Calculated properties

In2PAs [R3m, rhombohedral], (11-20) slab, film thickness 6.4 Å; PBEsol+D3(BJ); E_vac − E_CBM: 4.53 eV
fluorite-type CoSi2, (110) slab, film thickness 9.4 Å; DFT-PBE; work function: 4.72 eV; vs expt.: CoSi2 (Fm-3m): work function 4.62 eV (polycrystal)
Bi2O3 [R-3c, rhombohedral], (0001) slab, film thickness 6.9 Å; HSE06@PBE; IP: 4.94 eV
rock-salt LaAs [Fm-3m], (001) surface, 12.4 Å film; DFT-PBE; work function: 3.70 eV
MnSb, (10-10) film, about 10 Å thick, with As for the outermost Sb; DFT (LDA); DOS near E_F (about ±0.2 eV): 0.758 states/eV per atom; spin polarisation of the electronic states near the Fermi level: -6.79 %; largest on-site spin moment: 3.267 μB
ε-InSe, nanosheet, 1 ML; r2SCAN+rVV10; m_e*: 0.20 mₑ
SnF2 [P41212, tetragonal], (001) slab, film thickness 10.6 Å; HSE06@PBE; calculated direct gap E_g,dir: 4.369 eV
ZrPtSi2 [Pmma], neutral Zr vacancy, 32-atom cell, from the pure elements; DFT (LDA); formation energy E_f: 3.08 eV
Sc2InAlN4 [Pmmm, orthorhombic]; DFT-PBE; calculated electronic band gap: 0.86 eV
WMo [Imma, orthorhombic], (001) slab, film thickness 13.5 Å; DFT-PBE; average nearest-neighbour interatomic distance: 2.692 angstrom; geometric slab thickness excluding atomic radii: 11.10 angstrom; minimum interatomic distance: 2.648 angstrom
Li2TaNbO6 [R3], neutral O vacancy (site 1 of 2), 40-atom cell; DFT-PBEsol; average outward displacement of the defect's nearest neighbors: 0.053 angstrom; largest displacement magnitude among host-lattice atoms: 0.129 angstrom
TaN, (10-10) film, about 8 Å thick; DFT-PBEsol; lattice constant a: 2.898 angstrom; unit cell dimension b: 5.184 angstrom; average nearest-neighbour interatomic distance: 2.078 angstrom; vertical distance between the top and bottom atoms: 5.590 angstrom